r2SCAN+rVV10 run on bilayer CdInGaS4 (remark: this method failed a lab check: work of separation) finished: interlayer separation energy = 0.260 J/m^2
PBEsol run on Al3CuNi in No. 156, species: Al, start: crystal finished: energy liberated by reaction with solid Al = 0.02 eV per Al atom, first-step mass gain due to Al uptake = 26.6 %